## tetragonal TiNiIrZn (I-4m2, No. 119)
r2SCAN results
remark: metallic, and in good metals electrons carry most of the heat
electron thermal conductivity ke at 300 K (WF law): 60 W/(m·K)
ratio of bulk to shear moduli (K/G): 2.63
longitudinal sound velocity vL: 5.27 km/s
vt: 2.65 km/s
average elastic wave velocity vm: 2.97 km/s
Debye temperature (ΘD): 373 K
glass limit of κ_lat: 1.0 W/(m·K)

## orthorhombic ordered Zr0.5Ti0.5Si2 (Amm2, No. 38)
r2SCAN results
remark: metallic, and in good metals electrons carry most of the heat
electron thermal conductivity ke at 300 K (WF law): 33 W/(m·K)
ratio of bulk to shear moduli (K/G): 1.24
longitudinal sound velocity vL: 7.82 km/s
vt: 4.87 km/s
average elastic wave velocity vm: 5.37 km/s
Debye temperature (ΘD): 641 K
glass limit of κ_lat: 1.6 W/(m·K)

## V4GePN2 (P-6m2)
r2SCAN results
remark: metallic, and in good metals electrons carry most of the heat
electron thermal conductivity ke at 300 K (WF law): 16 W/(m·K)
ratio of bulk to shear moduli (K/G): 1.75
longitudinal sound velocity vL: 6.74 km/s
vt: 3.84 km/s
average elastic wave velocity vm: 4.27 km/s
Debye temperature (ΘD): 564 K
glass limit of κ_lat: 1.6 W/(m·K)

## Co2AlGe2 (P-3m1)
r2SCAN results
remark: metallic, and in good metals electrons carry most of the heat
electron thermal conductivity ke at 300 K (WF law): 53 W/(m·K)
ratio of bulk to shear moduli (K/G): 2.05
longitudinal sound velocity vL: 5.88 km/s
vt: 3.20 km/s
average elastic wave velocity vm: 3.57 km/s
Debye temperature (ΘD): 449 K
glass limit of κ_lat: 1.2 W/(m·K)

## rhombohedral BaSrPdGa (R3m, No. 160)
r2SCAN+rVV10 results
remark: metallic, and in good metals electrons carry most of the heat
charge-carrier thermal conductivity LσT at 300 K calculated with r²SCAN: 8.7 W/(m·K)
ratio of bulk to shear moduli (K/G): 5.04
longitudinal sound velocity vL: 2.32 km/s
vt: 0.92 km/s
average elastic wave velocity vm: 1.04 km/s
Debye temperature (ΘD): 94 K
glass limit of κ_lat: 0.21 W/(m·K)

## tetragonal ThPd2Si2 (I4/mmm, No. 139)
r2SCAN results
remark: metallic, and in good metals electrons carry most of the heat
electron thermal conductivity ke at 300 K (WF law): 41 W/(m·K)
ratio of bulk to shear moduli (K/G): 2.27
longitudinal sound velocity vL: 5.13 km/s
vt: 2.71 km/s
average elastic wave velocity vm: 3.03 km/s
Debye temperature (ΘD): 345 K
glass limit of κ_lat: 0.86 W/(m·K)

## C15 EuIr2
r2SCAN results
remark: metallic, and in good metals electrons carry most of the heat
electronic thermal conductivity at 300 K from the Wiedemann–Franz law (PBEsol): 12 W/(m·K)
ratio of bulk to shear moduli (K/G): 2.69
longitudinal sound velocity vL: 4.12 km/s
vt: 2.05 km/s
average elastic wave velocity vm: 2.30 km/s
Debye temperature (ΘD): 260 K
glass limit of κ_lat: 0.66 W/(m·K)

## orthorhombic LaCu4Ga (Cmmm, No. 65)
r2SCAN results
remark: metallic, and in good metals electrons carry most of the heat
electron thermal conductivity ke at 300 K (WF law): 37 W/(m·K)
ratio of bulk to shear moduli (K/G): 2.52
longitudinal sound velocity vL: 4.52 km/s
vt: 2.30 km/s
average elastic wave velocity vm: 2.58 km/s
Debye temperature (ΘD): 304 K
glass limit of κ_lat: 0.80 W/(m·K)